MgZn2O3 (P3m1) was studied in DFT (r2SCAN), where its shear modulus equals 44 GPa and its Young's modulus equals 120 GPa.

Ag6Mg3Ge4O12 (C2/m) was studied in DFT (r2SCAN), where its shear modulus equals 59 GPa and its Young's modulus equals 153 GPa.

Sc5SbTe5 (C2/m) was studied in r2SCAN+rVV10, where its shear modulus equals 38 GPa and its Young's modulus equals 94 GPa.

Within DFT (r2SCAN), IrGaGe (C2/m) is found to have a shear modulus of 61 GPa and a Young's modulus of 161 GPa.

Within DFT (r2SCAN), Y3CN (Imm2) is found to have a shear modulus of 74 GPa and a Young's modulus of 177 GPa.

Within r2SCAN+U, SrMoO4 (P21/c) is found to have a shear modulus of 24 GPa and a Young's modulus of 63 GPa. As measured, SrMoO4 (I41/a) has a shear modulus of 33 GPa and a Young's modulus of 87 GPa.

Within r2SCAN+D4, Mo4P3Te2 (R3m) is found to have a shear modulus of 53 GPa and a Young's modulus of 131 GPa.

Within r2SCAN+rVV10, Ba2FeSbS5 (Pnma) is found to have a shear modulus of 20 GPa and a Young's modulus of 49 GPa.

PbRu2O6 (P-31m) was studied in DFT (r2SCAN), where its shear modulus equals 46 GPa and its Young's modulus equals 119 GPa.

Within r2SCAN+U, ZnNi3O2(SeO3)2 (R-3m) is found to have a shear modulus of 37 GPa and a Young's modulus of 98 GPa.

Within r2SCAN+U+rVV10, CsNi2CoO6 (P-31m) is found to have a shear modulus of 35 GPa and a Young's modulus of 92 GPa.

Rh3Ir5Sb8Se6S2 (R3) was studied in DFT (r2SCAN), where its shear modulus equals 85 GPa and its Young's modulus equals 211 GPa.

Within r2SCAN+U, Cs4Cu6O5 (P63/m) is found to have a shear modulus of 8 GPa and a Young's modulus of 23 GPa.

Pt5Te6 (R-3m) was studied in r2SCAN+rVV10, where its shear modulus equals 32 GPa and its Young's modulus equals 82 GPa.

KAlSn5 (P1) was studied in r2SCAN+rVV10, where its shear modulus equals 22 GPa and its Young's modulus equals 56 GPa.

Pt2CuSn2 (P-3m1) was studied in r2SCAN+rVV10, where its shear modulus equals 33 GPa and its Young's modulus equals 91 GPa.